First-principles data

## Cu3As2O8 [P-1], Si substituting for As, 1 in 4
HSE06 results
remark: not the ground state; doubtful
theoretical largest eigenvalue gap in the neighborhood of the Fermi level: 1.724 eV

## Ir2Cu3 [R-3m], (10-11) surface, 4.6 Å film
HISS results
work function Φ: 4.85 eV

## INbO₂ [#62], isolated sheet, 1 layer
HSE06+D3(BJ) results
electron affinity χ: 4.52 eV

## full-Heusler AlMn₂Ti, (110) surface plane, 6.2 Å film
PBEsol+DMFT results
highest long-lived on-site d-electron moment in the paramagnetic (PM) phase: 2.856 μB
largest instantaneous d-shell magnetic moment: 3.189 μB

## NRhTi₂ [#166], (11-20) surface plane, 4.4 Å film
r²SCAN results
work function Φ: 3.71 eV

## CdZn3STe3 [Pmm2]
r²SCAN results
lattice parameter along the a axis: 4.263 Å
unit-cell parameter b: 8.642 Å
lattice constant c: 5.980 Å

## strontium orthostannate (Sr₂SnO₄) [#64], (110) surface plane, 5.2 Å film
HSE06 results
electron affinity χ: 1.70 eV

## β-gallia [#12]
HSE06 results
theoretical largest eigenvalue gap in the neighborhood of the Fermi level: 4.172 eV
theoretical energy separation between the highest filled and lowest empty states: 4.172 eV
experiment: band gap = 4.8 eV

## C₂₄Mo₁₃Si₂Ti₁₃ [#1], far pair
SCAN+rVV10 results
remark: doubtful: the cells may differ in a second way, such as a distortion that only some of them made, so their differences needn't come from the stated change
DOS within ~0.4 eV of EF: 0.110 states/eV per atom

## BiC₂GeTi₄ [#187], Ti_Bi⁰, 32-atom cell
WC results
DOS within ~0.4 eV of EF: 0.623 states/eV per atom

## Ag₂IrZn₈ [#71]
PET-MAD-S 1.6 (machine-learned potential) results
remark: without LO-TO splitting
ω_max(Γ): 221 cm-1

## CaCu₃Ge₂O₁₂Si₂ [#12]
MACE-MPA-0 (machine-learned potential) results
average volume per atom: 9.3 Å^3/atom

## MgCdZn2Se4 [P3m1], neutral Zn interstitial, 32-atom cell, from the pure elements
PET-MAD-S 1.6 (machine-learned potential) results
ΔEf: 2.05 eV

## Li2MgZnN2 [R3m]
PET-OMat-S (machine-learned potential) results
average volume per atom: 10.2 Å^3/atom

## Al₃As₄In₄P₃ [#1], As_In⁰ (site 2 of 4), 42-atom cell, from the pure elements
r²SCAN results
ΔEf: 1.93 eV

## BiO₂Zr₂ [#139]
LDA results
remark: doubtful: it includes the strain energy of another functional's geometry
heat of formation: -2.49 eV per atom

## CCr₂La₂Si₂ [#139]
SevenNet-0 (machine-learned potential) results
average volume per atom: 18.9 Å^3/atom

## Al₄GaInSSe₅ [#8]
r2SCAN-L results
remark: doubtful: it includes the strain energy of another functional's geometry
heat of formation: -0.79 eV per atom

## Cd₂Hg [#139], (001) surface plane, 4.3 Å film
TASK results
DOS within ~0.2 eV of EF: 0.269 states/eV per atom

## Br₃CaIn, film, in (010) orientation,, about 14 Å thick, with Tl for the outermost In
HISS+SOC results
E_vac − E_VBM: 5.91 eV

## Y2SnC [P63/mmc], (10-10) surface, 9.3 Å film
PBEsol results
DOS within ~0.2 eV of EF: 0.443 states/eV per atom

## Hf4In2BN [P-3m1], (10-10) surface, 8.6 Å film
PET-MAD-S 1.6 (machine-learned potential) results
surface energy γ: 2.34 J/m^2

## CoMo₂Rh₅ [#38], Nᵢ⁰, 32-atom cell
r²SCAN results
DOS within ~0.4 eV of EF: 0.718 states/eV per atom
spin polarisation of the electronic states near the Fermi level: 2.12 %
maximum atom-resolved spin moment: 1.666 μB

## K3BiO4 [P-1], (100) surface, 12.1 Å film
PET-OMat-S (machine-learned potential) results
surface energy γ: 0.36 J/m^2

## AuCuPd₂Sn₄ [#164], (11-20) surface plane, 10.3 Å film
HSE06 results
work function Φ: 4.56 eV

## Cu₃O₆Sr₂Y, film, in (101) orientation,, about 11 Å thick (on the ordered crystal's own axes), with Au for the outermost Cu
PBEsol results
work function Φ: 4.45 eV

## AgAl₇ [#123], V_Ag⁰, 32-atom cell
HSE06 results
remark: doubtful
DOS within ~0.4 eV of EF: 0.318 states/eV per atom

## Ge₃NbSiTi [#5], (100) surface plane, 4.3 Å film
HSE06 results
remark: doubtful: it includes the strain energy of another functional's geometry
surface energy γ: 1.29 J/m^2

## Co₅Fe₃ [#166], Bᵢ⁰, 32-atom cell
r²SCAN results
DOS within ~0.4 eV of EF: 0.611 states/eV per atom
spin polarisation of the electronic states near the Fermi level: -55.60 %
M_tot per cell: 70.31 μB
maximum atom-resolved spin moment: 3.062 μB

## 6H-barium ruthenate [#194], K_Ba (site 1 of 2), 1 in 6
r2SCAN+rVV10 results
ΔE_sub: 3.22 eV

## AlCo₃Mn₅Nb₃ [#156], Al_Nb⁰ (next to 3 Al, 6 Co, 6 Mn and 1 Nb), 36-atom cell
r²SCAN results
remark: doubtful
DOS within ~0.4 eV of EF: 0.912 states/eV per atom
spin polarisation of the electronic states near the Fermi level: -5.25 %
M_tot per cell: 21.53 μB
maximum atom-resolved spin moment: 2.362 μB

## AgS₂Y [#156]
HSE06 results
average electron effective mass: 0.91 m₀